Calculated properties

At the r2SCAN meta-GGA level, the neutral V_Ti defect in Ti2MoCu (space group Fm-3m) (32-atom cell) shows an average nearest-neighbor outward relaxation at the defect site of -0.050 Å and a maximum host-atom displacement Δr_max of 0.109 Å.

At the GGA-PBEsol level, a neutral Fe-on-Al antisite in Fe2AlGe (space group P4/mmm) (32-atom cell) shows an average nearest-neighbor outward relaxation at the defect site of -0.036 Å and a maximum host-atom displacement Δr_max of 0.036 Å.

According to r2SCAN meta-GGA, the neutral V_Pt defect (next to 12 Pt) in Pt3Cu (space group C2/m) (36-atom cell) has an average nearest-neighbor outward relaxation at the defect site of -0.065 Å and a maximum host-atom displacement Δr_max of 0.077 Å.

According to r2SCAN meta-GGA, the neutral V_Al defect (site 2 of 3) in ordered In0.4Al0.6P (space group Cm) (30-atom cell) has an average nearest-neighbor outward relaxation at the defect site of 0.086 Å and a maximum host-atom displacement Δr_max of 0.157 Å.